{"compound": "bismuth niobate", "space_group": "Cmc21", "system": "-0.75% (001) biaxial strain", "method": "hybrid DFT (HSE06)", "distance from oxygen to the furthest atom in its first coordination sphere [Å]": 2.302, "out-of-plane strain ε⊥ for the (001) orientation [%]": 0.630}
{"compound": "C14H24N2NiO15P4", "space_group": "C2/c", "system": "at 4 GPa", "method": "rVV10", "distance from oxygen to the furthest atom in its first coordination sphere [Å]": 1.828, "volume strain εV [%]": -11.33}
{"compound": "C8H12O4", "space_group": "P-1", "method": "r2SCAN+D3(BJ)", "distance from oxygen to the furthest atom in its first coordination sphere [Å]": 1.217}
{"compound": "Ta3O8", "space_group": "Pmma", "system": "[010] axis strained uniaxially by -0.75%", "method": "DFT (r2SCAN)", "distance from oxygen to the furthest atom in its first coordination sphere [Å]": 2.123, "strain averaged over the two transverse directions [%]": 0.099}
{"compound": "tricalcium tungstate", "space_group": "P21/c", "system": "at 1.5 gigapascals", "method": "hybrid DFT (HSE06)", "distance from oxygen to the furthest atom in its first coordination sphere [Å]": 1.928, "volume strain εV [%]": -1.124}
{"compound": "ZrSnO3", "space_group": "Amm2", "system": "+1% (010) biaxial strain", "method": "hybrid DFT (HSE06)", "distance from oxygen to the furthest atom in its first coordination sphere [Å]": 2.266, "out-of-plane strain ε⊥ for the (010) orientation [%]": -0.756}
{"compound": "TiLi2Na2S2O2", "space_group": "C2/m", "system": "at 4 gigapascals", "method": "DFT (r2SCAN)", "distance from oxygen to the furthest atom in its first coordination sphere [Å]": 2.072, "volume strain εV [%]": -5.951}
{"compound": "CH6N4O4", "space_group": "P21/c", "system": "at 8 gigapascals", "method": "HSE06+D3", "distance from oxygen to the furthest atom in its first coordination sphere [Å]": 1.252, "volume strain εV [%]": -18.86}
{"compound": "C6H8N2O2", "space_group": "P21/c", "system": "-1% biaxial strain in the (010) plane", "method": "HSE06+D3", "distance from oxygen to the furthest atom in its first coordination sphere [Å]": 1.286, "out-of-plane strain ε⊥ for the (010) orientation [%]": 0.376}
{"compound": "Ba2BiTaO6", "space_group": "C2/m", "system": "-1% uniaxial strain along [100]", "method": "DFT (PBEsol)", "distance from oxygen to the furthest atom in its first coordination sphere [Å]": 1.996, "strain averaged over the two transverse directions [%]": 0.293}
{"compound": "dibarium trisilicate", "space_group": "P21", "system": "-0.75% (001) biaxial strain", "method": "DFT (r2SCAN)", "distance from oxygen to the furthest atom in its first coordination sphere [Å]": 1.669, "out-of-plane strain ε⊥ for the (001) orientation [%]": 0.574}
{"compound": "Sc2Si4O11", "space_group": "P-1", "system": "at 1.5 gigapascals", "method": "r2SCAN+D3(BJ)", "distance from oxygen to the furthest atom in its first coordination sphere [Å]": 1.814, "volume strain εV [%]": -2.447}
{"compound": "orthorhombic lanthanum cuprate", "system": "+2% (001) biaxial strain", "method": "DFT (r2SCAN)", "distance from oxygen to the furthest atom in its first coordination sphere [Å]": 2.787, "out-of-plane strain ε⊥ for the (001) orientation [%]": -2.401}
{"compound": "C2H4O2SSe", "space_group": "Pc", "system": "[010] axis strained uniaxially by -3%", "method": "HSE06+D3", "distance from oxygen to the furthest atom in its first coordination sphere [Å]": 1.432}
{"compound": "C4H6N4O3S2", "space_group": "P-1", "method": "r2SCAN+D3(BJ)", "distance from oxygen to the furthest atom in its first coordination sphere [Å]": 1.436}
{"compound": "CaGe4O9", "space_group": "C2", "system": "-1% (010) biaxial strain", "method": "DFT (r2SCAN)", "distance from oxygen to the furthest atom in its first coordination sphere [Å]": 1.914, "out-of-plane strain ε⊥ for the (010) orientation [%]": 0.974}
{"compound": "NbTaLa2O8", "space_group": "C2", "system": "-0.75% (100) biaxial strain", "method": "DFT (PBEsol)", "distance from oxygen to the furthest atom in its first coordination sphere [Å]": 1.937, "out-of-plane strain ε⊥ for the (100) orientation [%]": 0.650}
{"compound": "HfGeN2O", "space_group": "Cc", "system": "-1% biaxial strain in the (001) plane", "method": "hybrid DFT (HSE06)", "distance from oxygen to the furthest atom in its first coordination sphere [Å]": 1.915, "out-of-plane strain ε⊥ for the (001) orientation [%]": 0.918}
{"compound": "TeSe3O", "space_group": "P1", "system": "[010] axis strained uniaxially by +4.5%", "method": "DFT (PBEsol)", "distance from oxygen to the furthest atom in its first coordination sphere [Å]": 2.132, "strain averaged over the two transverse directions [%]": -0.582}
{"compound": "TiZr2HfO8", "space_group": "C222", "system": "+1.5% (010) biaxial strain", "method": "DFT (PBEsol)", "distance from oxygen to the furthest atom in its first coordination sphere [Å]": 2.149, "out-of-plane strain ε⊥ for the (010) orientation [%]": -1.916}
{"compound": "SnSi4O9", "space_group": "C2", "system": "at 1.5 gigapascals", "method": "hybrid DFT (HSE06)", "distance from oxygen to the furthest atom in its first coordination sphere [Å]": 1.853, "volume strain εV [%]": -1.179}
{"compound": "Gd2S3-type yttria", "space_group": "Pnma", "system": "at 7.5 gigapascals", "method": "hybrid DFT (HSE06)", "distance from oxygen to the furthest atom in its first coordination sphere [Å]": 2.582, "volume strain εV [%]": -4.340}
{"compound": "Bi2TeO6", "space_group": "Aea2", "system": "+1.5% (001) biaxial strain", "method": "DFT (r2SCAN)", "distance from oxygen to the furthest atom in its first coordination sphere [Å]": 2.441, "out-of-plane strain ε⊥ for the (001) orientation [%]": -0.717}
{"compound": "NbCr2TiO8", "space_group": "C222", "method": "DFT (r2SCAN)", "distance from oxygen to the furthest atom in its first coordination sphere [Å]": 2.006}